With r²SCAN+rVV10, we obtain for w-AlN:Y with Y at 16.7% of cation sites ((0001) film at +3% biaxial strain, one quasi-random Al40Y8N48 cell) a mean net Bader charge of Al of 2.48 e, a mean net Bader charge of Y of 1.99 e and a mean net Bader charge of N of -2.40 e.
With r²SCAN+rVV10, we obtain for Al0.67Sc0.33N:B (8.33 cat%), layered hexagonal structure with the layers fixed flat (clamped to the wurtzite phase's (0001) plane at -2% biaxial strain, one quasi-random Al28Sc16B4N48 cell) a mean net Bader charge of Al of 2.51 e, a mean net Bader charge of Sc of 1.86 e, a mean net Bader charge of B of 2.27 e and a mean net Bader charge of N of -2.27 e.
With r²SCAN+rVV10, we obtain for AlN:Sc (25 cat%), layered hexagonal structure with the layers fixed flat (clamped to the wurtzite phase's (0001) plane at 0% biaxial strain, one quasi-random Al36Sc12N48 cell) a mean net Bader charge of Al of 2.52 e, a mean net Bader charge of Sc of 1.85 e and a mean net Bader charge of N of -2.35 e.
With r²SCAN+rVV10, we obtain for non-polar orthorhombic (Pbcn) HfO2 with Al on 3.12% of the cation sites and Nb on 3.12% of the cation sites (stress-free, one quasi-random Hf30AlNbO64 cell) a mean net Bader charge of Al of 2.60 e, a mean net Bader charge of Hf of 2.74 e, a mean net Bader charge of Nb of 2.91 e and a mean net Bader charge of O of -1.37 e.